Simulation summary

When GaVCGe (P3m1) is calculated with PBEsol, the mean density of states in a window of roughly ±0.2 eV centred on E_F is 0.627 states/eV per atom, the spin polarisation of the electronic states near the Fermi level is -17.11 % and the maximum site-projected spin moment is 1.477 Bohr magnetons. When ordered Zr0.25Hf0.75O2 (Immm) is calculated with SevenNet-0 (machine-learned potential), the E_f is -3.51 eV per atom. We ran LDA on KSr2AsF2 (P-6m2) (at a pressure of 2 GPa) and found that its volume is 21.9 Å3/atom. We ran PET-OMAD-S (machine-learned potential) on Hf2TiC3 (P-3m1) (ε_biax = -1.5% in the (0001) plane) and found that its E(ε) − E(0) is 8.138 meV per atom and its average in-plane stress (tensile positive) is -7.734 GPa. When CoNi3 (P63/mmc) is calculated with r2SCAN, the volume is 10.6 Å3/atom. When KCuNbN2 (P-4m2) (+1.6% biaxial strain in the (100) plane, other dimensions held) is calculated with revTPSS, the mean density of states in a window of roughly ±0.2 eV centred on E_F is 0.559 states/eV per atom. When Ge6SSe2Te3 (C2/m) is calculated with PET-OMat-S (machine-learned potential) (remark: without LO-TO splitting), the top zone-centre optical mode is 171 cm⁻¹. When Cd3PbS3Se (P3m1) (lattice parameters set to Cd3HgS3Se values) is calculated with HSE06, the computed smallest direct gap is 2.424 eV. When ordered InP0.5Sb0.5 (R3m) is calculated with PET-OMAD-S (machine-learned potential), the Hill shear modulus is 20.83 GPa, the Hill-averaged Young's modulus is 54.83 GPa, the C11 is 81.39 GPa, the C12 is 33.79 GPa, the C13 is 31.38 GPa and the C33 is 92.06 GPa. When a two-dimensional (2D) nanosheet of CdSn3O4 (lattice parameters set to MgSn3O4 values) is calculated with PBEsol+U (remark: doubtful), the ionization energy is 5.36 eV. We ran MACE-MPA-0 (machine-learned potential) on SiZrCrN3 (P3m1) and found that its bulk modulus B_0 is 191 GPa. When V4MnSb2 (I4/mcm) is calculated with PBE, the volume is 16.5 Å3/atom.